Simulation summary

formula  space group  case  method  remark  result
C  Fd-3m  Sn on C's site next to interstitial H, in its lowest form at each charge  DFT-r2SCAN  the pair may not be bound  defect relaxation volume for q = 0 21.8 Å3; lower bound over defect orientations of the formation energy change per unit tensile biaxial strain in the (001) plane, defect charge 0 -1168 meV/%; upper bound over defect orientations of the formation energy change per unit tensile biaxial strain in the (001) plane, defect charge 0 -959 meV/%; minimum ∂E_form/∂ε over orientations, uniaxial tension along [110] with lateral relaxation, charge state 0 -682 meV/%; maximum ∂E_form/∂ε over orientations, uniaxial tension along [110] with lateral relaxation, charge state 0 -469 meV/%
β-Si3N4  P63/m  Hf_Si–Mg_Si pair, minimum-energy configuration at every charge state  DFT-r2SCAN  not checked against measurements  defect relaxation volume for q = 0 18.4 Å3; dE_f/dε for biaxial strain in the (001) plane, tension positive, q = 0 -621 meV/%; minimum ∂E_form/∂ε over orientations, uniaxial tension along [100] with lateral relaxation, charge state 0 -311 meV/%; maximum ∂E_form/∂ε over orientations, uniaxial tension along [100] with lateral relaxation, charge state 0 -111 meV/%
m-HfO2  -  Ba_Hf–Ta_Hf pair, minimum-energy configuration at every charge state  DD-r2SCAN  not checked against measurements  relaxation volume for q = -2, E_F at the VBM 18.3 Å3; relaxation volume of the defect with charge -2, electron chemical potential at the CBM 15.8 Å3
zinc-blende ZnSe  F-43m  Ge on Zn's site, in its lowest form at each charge  DFT-HSE06  not checked against measurements  relaxation volume for q = +1, E_F at the VBM 11.7 Å3; relaxation volume of the defect with charge +1, electron chemical potential at the CBM 23.2 Å3; slope of defect formation energy vs. (001) biaxial tensile strain, charge state +1, Fermi level at VBM -38 meV/%; first derivative of the defect formation energy with respect to tensile strain, [110] uniaxial stress, q = +1, Fermi level pinned at the top of the valence band -19 meV/%
cubic MgO  Fm-3m  F_O–Ti_Mg pair, minimum-energy configuration at every charge state  DD-r2SCAN  not checked against measurements  relaxation volume for q = +1, E_F at the VBM 5.6 Å3; relaxation volume of the defect with charge +1, electron chemical potential at the CBM 15.9 Å3
4H-SiC  P63mc  Mg_Si–O_i pair, minimum-energy configuration at every charge state  DD-r2SCAN  not checked against measurements  defect relaxation volume for q = 0 15.8 Å3; dE_f/dε for biaxial strain in the (001) plane, tension positive, q = 0 -342 meV/%; minimum ∂E_form/∂ε over orientations, uniaxial tension along [100] with lateral relaxation, charge state 0 -142 meV/%; maximum ∂E_form/∂ε over orientations, uniaxial tension along [100] with lateral relaxation, charge state 0 -124 meV/%
HfZrO4  Pc  La on Hf's site next to N on O's site, an ordered alloy, in its lowest form at each charge  DFT-HSE06  the pair may not be bound; not checked against measurements  relaxation volume for q = -2, E_F at the VBM 18.2 Å3; relaxation volume of the defect with charge -2, electron chemical potential at the CBM 14.8 Å3; slope of defect formation energy vs. (001) biaxial tensile strain, charge state -2, Fermi level at VBM -312 meV/%; first derivative of the defect formation energy with respect to tensile strain, [100] uniaxial stress, q = -2, Fermi level pinned at the top of the valence band -45 meV/%
zinc-blende GaAs  F-43m  Ga_As, minimum-energy configuration at every charge state  DFT-HSE06  -  relaxation volume for q = -2, E_F at the VBM 6.9 Å3; relaxation volume of the defect with charge -2, electron chemical potential at the CBM -30.6 Å3; slope of defect formation energy vs. (001) biaxial tensile strain, charge state -2, Fermi level at VBM -36 meV/%; first derivative of the defect formation energy with respect to tensile strain, [110] uniaxial stress, q = -2, Fermi level pinned at the top of the valence band -18 meV/%
cubic Y2O3  -  Zr_Y–V_Y pair, ground-state configuration along the migration path  DFT-r2SCAN  a rival form or path lies close; not checked against measurements  relaxation volume for q = -2, E_F at the VBM 3.1 Å3; relaxation volume of the defect with charge -2, electron chemical potential at the CBM -5.6 Å3
zinc-blende SiGe  F-43m  Fe on Si's site, an ordered alloy, in its lowest form at each charge  DFT-HSE06  the spin is unsure; not checked against measurements  defect relaxation volume for q = 0 3.4 Å3; dE_f/dε for biaxial strain in the (001) plane, tension positive, q = 0 -24 meV/%; minimum ∂E_form/∂ε over orientations, uniaxial tension along [110] with lateral relaxation, charge state 0 -38 meV/%; maximum ∂E_form/∂ε over orientations, uniaxial tension along [110] with lateral relaxation, charge state 0 15 meV/%
diamond cubic Si  Fd-3m  Bi on Si's site next to Zn on Si's site, in its lowest form at each charge  DFT-HSE06  -  relaxation volume for q = -1, E_F at the VBM 16.5 Å3; relaxation volume of the defect with charge -1, electron chemical potential at the CBM 19.4 Å3; slope of defect formation energy vs. (001) biaxial tensile strain, charge state -1, Fermi level at VBM -127 meV/%; minimum ∂E_form/∂ε over orientations, uniaxial tension along [110] with lateral relaxation, charge state -1, Fermi level at E_v -65 meV/%; upper limit over orientations of the formation energy vs. tensile strain slope, uniaxial stress along [110], charge -1, Fermi energy at the valence band edge -54 meV/%
alpha-BeO  -  Li_Be–V_Be pair, minimum-energy configuration at every charge state  DFT-HSE06  not checked against measurements  defect relaxation volume for q = 0 7.1 Å3; dE_f/dε for biaxial strain in the (001) plane, tension positive, q = 0 -173 meV/%; minimum ∂E_form/∂ε over orientations, uniaxial tension along [100] with lateral relaxation, charge state 0 -68 meV/%; maximum ∂E_form/∂ε over orientations, uniaxial tension along [100] with lateral relaxation, charge state 0 -60 meV/%
argutite (GeO2)  -  Al_Ge–Al_Ge pair, minimum-energy configuration at every charge state  HSEsol  the pair may not be bound; not checked against measurements  relaxation volume for q = -2, E_F at the VBM 0.7 Å3; relaxation volume of the defect with charge -2, electron chemical potential at the CBM -15.9 Å3; slope of defect formation energy vs. (001) biaxial tensile strain, charge state -2, Fermi level at VBM -36 meV/%; first derivative of the defect formation energy with respect to tensile strain, [100] uniaxial stress, q = -2, Fermi level pinned at the top of the valence band -9 meV/%
beta-Ga2O3  C2/m  Zn on Ga's site next to a vacancy of O, in its lowest form at each charge  DD-r2SCAN  not checked against measurements  relaxation volume for q = -1, E_F at the VBM -0.2 Å3; relaxation volume of the defect with charge -1, electron chemical potential at the CBM -7.4 Å3; slope of defect formation energy vs. (001) biaxial tensile strain, charge state -1, Fermi level at VBM 44 meV/%; first derivative of the defect formation energy with respect to tensile strain, [100] uniaxial stress, q = -1, Fermi level pinned at the top of the valence band -40 meV/%
α-Al2O3  R-3c  La_Al–Cu_i pair, minimum-energy configuration at every charge state  DFT-HSE06  not checked against measurements  relaxation volume for q = +1, E_F at the VBM 28.4 Å3; relaxation volume of the defect with charge +1, electron chemical potential at the CBM 36.6 Å3; slope of defect formation energy vs. (001) biaxial tensile strain, charge state +1, Fermi level at VBM -706 meV/%; first derivative of the defect formation energy with respect to tensile strain, [100] uniaxial stress, q = +1, Fermi level pinned at the top of the valence band -248 meV/%
rock-salt TaC  Fm-3m  Zn on Ta's site  RPBE  not checked against measurements  defect relaxation volume -0.1 Å3; strain derivative of the formation energy under tensile biaxial strain in the (001) plane 3 meV/%; dE_f/dε (uniaxial stress ∥ [100], tensile ε > 0) 1 meV/%
zinc-blende GaP  F-43m  Ar_i, ground-state configuration along the migration path  DFT-HSE06  not checked against measurements  defect relaxation volume for q = 0 26.8 Å3
wurtzite GaN  -  F_N–Zn_Ga pair, minimum-energy configuration at every charge state  DD-r2SCAN  not checked against measurements  relaxation volume for q = +1, E_F at the VBM 6.1 Å3; relaxation volume of the defect with charge +1, electron chemical potential at the CBM 12.2 Å3; slope of defect formation energy vs. (001) biaxial tensile strain, charge state +1, Fermi level at VBM -155 meV/%; first derivative of the defect formation energy with respect to tensile strain, [100] uniaxial stress, q = +1, Fermi level pinned at the top of the valence band -52 meV/%